DFT results

## hexagonal Cu$_{3}$GaO$_{3}$ (space group P6$_{3}$/mmc)
DFT (r2SCAN) results
total magnetic moment per atom: 0.00 μB per atom